Crystal; System; Theory; Remark; Result
amorphous HfO2 with 6.7 OH per nm², then modified (added HF: 0.8 per nm²); recoil ejection of F from the surface, kick along the outward normal to the F atom, which has 1 F-Hf bond to the surface and lies 0.48 Å below the highest atom, 1.19 nm² cell at 0 K; r2SCAN molecular dynamics; "not checked against measurements; a learned potential made the glass"; residual outward E_k of escaped F (est., E_recoil = 10.6 eV) 2.30 eV
initially bare Ge(100), with buckled dimers (p(2×2)), then modified (added F: 7.8 per nm²); recoil ejection of F from the surface, kick along the outward normal to the F atom, which has 1 F-Ge bond to the surface and is outermost, 1.28 nm² cell at 0 K; r2SCAN molecular dynamics; not checked against measurements; "residual outward E_k of escaped F (est., E_recoil = 5.425 eV) 0.10 eV; residual outward E_k of escaped F (est., E_recoil = 7.254 eV) 2.10 eV"